- AlN, vanadium-for-Al substitution, charge 0, spin 1, about C3v symmetry, nucleus: Al with 4 N at 1.88 to 1.90 Å, 3.13 Å from the atom with the most spin, mean of 6 alike: r2SCAN on HSE06 geometries quadrupole coupling eQVzz/h of ²⁷Al 1.71 MHz, net spin on the atom (in its Voronoi cell) 0.006 electrons